We ran hybrid DFT (HSE06) on a Sb atom occupying a Te lattice site (Sb(Te)) (site 1 of 3) in CdZn₄Se₂Te₃ [Cm] (with 5.56% antimony) and found that its calculated largest gap near EF is 1.422 eV and its calculated HOMO-LUMO gap is 0.000 eV. When Mg5STe2Se2 [Cm] is calculated with PET-MAD-S 1.6 (machine-learned potential), the V/N is 28.3 Å³/atom. When Ga₂Al₂NP₃(112̄0) surface [P3m1] (5.5 Å slab) is calculated with DFT (PBEsol), the mean nearest-neighbour distance is 2.154 Å, the distance between the top and bottom atomic planes of the slab is 4.305 Å and the shortest interatomic distance is 1.841 Å. When Cu₂Ge₃O₈ [C2/m] is calculated with mBEEF (remark: not the ground state), the total magnetic moment per atom is 0.15 μB/atom. We ran DFT (r2SCAN) on Ba₂Cu₃AgO₄ [C2/m] and found that its direction-averaged hole mass mh (harmonic mean) is 1.052 m0 and its formation energy referenced to the I41/amd phases of BaAg₂O₂ and BaCu₂O₂ is -3.384 meV atom⁻¹. We ran r²SCAN+D3(BJ) on an As atom occupying a S lattice site (As(S)) (site 3 of 3) in Sn₂S₃Se [Cm] (with 8.33% arsenic) and found that its unit-cell parameter a is 13.69 Å, its b lattice parameter is 3.710 Å, its c-axis length is 6.412 Å, its doped-site bond distance d_avg, averaged over the 3 nearest neighbours is 2.712 Å and its ΔV_atom/V_atom is 0.368 %. We ran DFT (r2SCAN) on Fe2Bi3SbF16 [Cm] and found that its me* is 1.96 m0. When a Bi atom occupying an Ag lattice site (Bi(Ag)) in delafossite silver indium oxide [R3̄m] (1-in-7 replacement) is calculated with DFT (PBEsol) (remark: doubtful: the moment doesn't fit the electron count, so bands are partly filled on this k-mesh), the total spin moment ms of the cell is 1.397 Bohr magnetons and the maximum spin magnetic moment on a single atom is 0.171 Bohr magnetons. We ran DFT (r2SCAN) on Sr₂Pd₃ZnGa₄ [P4̄m2] and found that its DOS near EF (about ±0.4 eV) is 0.481 states/eV per atom. When In₃Sn(111) surface [Pm3̄m] (13.6 Å slab) is calculated with DFT (r2SCAN), the work function φ is 3.98 eV. When Ti₂Mo₃ [C2/m] is calculated with DFT (PBEsol), the DOS near EF (about ±0.2 eV) is 1.042 states/eV per atom. We ran r²SCAN+D3(BJ)+SOC on YScAu₂Ge₂ [P3m1] and found that its DOS near EF (about ±0.2 eV) is 0.339 states/eV per atom. We ran DFT (r2SCAN) on a neutral Bi vacancy in CsNa2Bi [Pmmn] (32-atom cell) and found that its avg. 1NN radial relaxation around the defect (+ outward, − inward) is 0.013 Å and its maximum atomic displacement in the host lattice is 0.340 Å. We ran DFT (r2SCAN) on a (100) film of Mg₂Zn₂Al (thickness t ≈ 13 Å (ordered-cell indices), Ca substitution at the outermost Mg sites) and found that its DOS near EF (about ±0.2 eV) is 0.394 states/eV per atom. We ran DFT (PBEsol) on Mg₄Au₃As(101̄0) surface [R3̄m] (5.3 Å slab) and found that its mean nearest-neighbour distance is 2.709 Å, its distance between the top and bottom atomic planes of the slab is 3.924 Å and its shortest interatomic distance is 2.654 Å. When a Ni atom occupying a Pt lattice site (Ni(Pt)) (8-fold site) in Y₂HfPt₃Si₄ [P4̄m2] (1-in-9 replacement) is calculated with DFT (PBEsol) (remark: doubtful: it relaxed to a cell whose proportions differ from the given one's by over 8%), the substitution energy is 1.29 eV. We ran DFT (PBEsol) on RuCu2Al3 [P4/mmm] and found that its elastic modulus C33 is 225.7 GPa, its elastic modulus C44 is 106.3 GPa, its Poisson's ratio (Voigt–Reuss–Hill average) is 0.273, its polycrystalline longitudinal elastic wave velocity vl is 6.371 km/s, its polycrystalline transverse sound velocity is 3.558 km/s and its Debye temperature from elastic constants is 501.2 K. When a P atom occupying a B lattice site (P(B)) in Pd₇B₃ [P6₃mc] (1-in-12 replacement) is calculated with vdW-DF2, the DOS near EF (about ±0.4 eV) is 0.376 states/eV per atom. We ran SG4 on a Sb atom occupying an Au lattice site (Sb(Au)) (next to 9 Au and 3 Sn) in ζ′-Au₅Sn (1-in-20 replacement) (remark: doubtful) and found that its DOS near EF (about ±0.4 eV) is 0.284 states/eV per atom. When a neutral Ba-site vacancy (V(Ba)) (12-fold site) in Ba₃Nb₂S₇ [I4/mmm] (vs. pure elements, 24 atoms/cell) is calculated with r²SCAN+SOC (remark: doubtful: it includes the strain energy of another functional's geometry), the formation energy is 5.59 eV. When CsRb₂Cr₃Se₆ [Cm] is calculated with hybrid DFT (HSE06), the total magnetic moment per atom is 0.75 μB/atom. When Ga substituting for Al (site 4 of 5) in Ag2Cu5Al5 [P3m1] (20% Ga) is calculated with HSE12s, the DOS near EF (about ±0.4 eV) is 0.261 states/eV per atom. We ran r²SCAN+SOC on In₅N₂PAs₂(112̄0) surface [R3m] (7.9 Å slab) and found that its ionization potential is 5.27 eV. We ran MACE-MPA-0 (machine-learned potential) on InGa₂Al₂P₅ [I4̄m2] and found that its bulk elastic modulus is 84 GPa. When P substituting for Ge in MgGeAs2 [I-42d] (1 in 8) is calculated with DFT (PBEsol), the substitution energy is 1.14 eV. We ran SevenNet-l3i5 (machine-learned potential) on FeCo₆Ni₂ [Immm] and found that its lowest zone-centre optic mode frequency (negative when imaginary) is 73.66 cm⁻¹. We ran hybrid DFT (HSE06) on RbKNa₂Se₂ [P4mm] and found that its unit-cell parameter a is 4.815 Å, its c-axis length is 7.815 Å, its theoretical density is 3.011 g/cc, its mean nearest-neighbour distance is 3.088 Å and its average distance d_avg from Rb to the 9 nearest atoms is 3.586 Å. When CaCu₂Ge [P6₃/mmc] is calculated with PET-MAD-S 1.6 (machine-learned potential), the modulus of rigidity (Hill average) is 38.14 GPa, the VRH-averaged elastic modulus E is 95.32 GPa, the elastic modulus C11 is 175.4 GPa, the elastic modulus C12 is 52.35 GPa, the elastic modulus C13 is 15.35 GPa and the elastic modulus C33 is 93.87 GPa. We ran DFT (PBEsol) on BaMg₃(110) surface [Fm3̄m] (22.0 Å slab) and found that its surface energy σ is 0.58 J/m^2. When Pt₂Cu(001) surface [I4/mmm] (11.2 Å slab) is calculated with DFT (PBEsol), the surface energy σ is 2.20 J/m^2. When a neutral Pd antisite on the In site (Pd(In)) in YPd₉In₂ [P4/mmm] (vs. pure elements, 24 atoms/cell) is calculated with DFT (r2SCAN), the formation energy is 2.06 eV. When LiAgScAlSe₄ [I4̄] is calculated with hybrid DFT (HSE06), the direction-averaged hole mass mh (harmonic mean) is 2.136 m0 and the formation energy referenced to the I4̄ phases of LiAgAl₂Se₄ and LiAgSc₂Se₄ is 3.212 meV atom⁻¹.